First-principles data

calcium silver vanadium oxide CaAg2V4O12 [No. 125], (1 0 0) surface / DFT-r2SCAN / surface energy per unit area 0.6 J/m²
zinc tantalum selenide ZnTa3Se6 [No. 182], (0001) surface / DFT-r2SCAN / surface energy per unit area 0.4 J/m²